According to harmonic transition-state theory on rev-vdW-DF2, the reaction BH3* + Cl* → BH2* + HCl* on Ni(111) (remark: this method missed its lab check on barriers; probably too high; only an estimate, as no saddle converged) has a common logarithm of the rate constant of the forward reaction in s⁻¹ per site, at 200 °C and unit coverages of -2.3, a common logarithm of the rate constant of the forward reaction in s⁻¹ per site, at 300 °C and unit coverages of 1.1, a common logarithm of the rate constant of the forward reaction in s⁻¹ per site, at 400 °C and unit coverages of 3.4 and a 300 °C reverse rate constant per site at unit coverages, log10(k/s⁻¹) of 12.1.

According to one-shot HSE06 on r2SCAN+rVV10 orbitals and geometries, an isolated slab with 5 metal-atom layers built from bulk P21/c ZrO$_{2}$ in the ($\bar{1}$11) orientation (biaxial strain ε = +1.5%, bare surfaces) (remark: not checked against measurements; the k-mesh can miss a band edge) has an EA (bulk band edge, mean of both faces) of 2.46 eV.

According to DD-r2SCAN + one-dimensional multiphonon theory with HSE06 coupling, a substitutional Mn impurity at the Si site in 4H-SiC in #186 (at a hexagonal (h) Si lattice site, total spin moment 4 μB in the -1 charge state and 5 μB in the -2 charge state) (remark: such values missed their lab check badly, and real capture can be far faster) has an electron-capture cross section of the -1 charge state at 300 K, direct multiphonon process of 1.7e-20 cm².

According to harmonic transition-state theory on RPBE//rev-vdW-DF2, transfer of the cyclic CH$_{2}$CHCHCHCHCH ligand from adsorbed Ru(cyclo[CH$_{2}$CHCHCHCHCH])(CO)$_{3}$ to the Ru(10$\bar{1}$1) surface, giving Ru(CO)$_{3}$* and cyclo[CH$_{2}$CHCHCHCHCH]* (remark: a ligand is bound by another atom than usual; the barrier may be too low, as DFT didn't follow the whole path) has a 300 °C reverse rate constant per site at unit coverages, log10(k/s⁻¹) of 7.8.

According to transition-state theory on HSE06-D3(BJ)//r2SCAN+rVV10, the reaction Mo(C6H6)(C6H6·H)* + H2 → Mo(C6H6·H)(H2)* + C6H6 (with further changes of bonds, with the co-reactant's H-H bond parted) on amorphous SiO2 with 4.1 OH per nm², carrying the product of O-H* + Mo(C6H6)2 → O-Mo(C6H6)(C6H6·H)* (10 Pa gas pressure, 1.45 nm² cell) (remark: not checked against measurements; a lower path may exist; from a constrained structure, not a true saddle; one patch of a glass that a learned potential made; other bonds change too; the precursor's own reaction is doubtful; the slab has a lower form; with estimated vibrations) has a log10 of the net rate per site in s⁻¹ at 150 °C, ignoring competing reactions of -10.5, a log10 of the net rate per site in s⁻¹ at 250 °C, ignoring competing reactions of -7.8, a log10 of the net rate per site in s⁻¹ at 350 °C, ignoring competing reactions of -6.0 and a log10 of the net rate per site in s⁻¹ at 450 °C, ignoring competing reactions of -4.7.

At the r2SCAN level, the F_O defect in a-In-Ga-Zn-O with a cation ratio of In:Ga:Zn = 4:2:3 (E$_{F}$ at the conduction band edge, referenced to half the total energies of F$_{2}$ and O$_{2}$) (remark: a learned potential made the glass; not checked against measurements) shows a σ(E$_{f}$) over sites, q = +1 of 0.29 eV.

At the binary-encounter-Bethe (BEB) theory on Hartree-Fock orbitals with an ωB97M-V threshold level, gaseous TaH2F (name: fluorodihydridotantalum) (remark: not checked against measurements; Hartree-Fock's electronic state may differ from DFT's) shows a 70 eV total electron ionisation (EI) cross-section of 6.95 Å², a 100 eV total electron ionisation (EI) cross-section of 6.74 Å², a 200 eV total electron ionisation (EI) cross-section of 5.41 Å², a 500 eV total electron ionisation (EI) cross-section of 3.25 Å² and a 1000 eV total electron ionisation (EI) cross-section of 1.99 Å².

According to ωB97M-V//ωB97X-D3(BJ), the gas-phase unimolecular decomposition of the RuClBr$_{2}$ cation to RuClBr + Br⁺ (remark: not checked against measurements; a ground state's spin is unsure) has a dissociation energy (T = 0 K) of 4.04 eV.